formula; symmetry; system; theory; remark; specific surface energy [J/m²]
tetragonal Mn2MoO5; I41/amd, No. 141; (001)-oriented surface; DFT (r2SCAN); -; 0.5
orthorhombic PbZn2O4; Imma, No. 74; (010)-oriented surface; DFT (r2SCAN); -; 1.0
tetragonal YFeC; P42/mmc, No. 131; (102)-oriented surface; DFT (r2SCAN); -; 1.6
tetragonal Li5SbSe; I41md, No. 109; (111)-oriented surface; DFT (r2SCAN); -; 0.5
cubic V3Fe4Ga; Im-3m, No. 229; (321)-oriented surface; DFT (r2SCAN); -; 2.3
triclinic Ag4TeO5; P-1, No. 2; (010)-oriented surface; DFT (r2SCAN); -; 0.5
monoclinic Cd3InCr8AsS15; Pm, No. 6; (001)-oriented surface; DFT (r2SCAN); may be polar; 0.8
orthorhombic SnNbO3F; Pna21, No. 33; (110)-oriented surface; DFT (r2SCAN); -; 0.2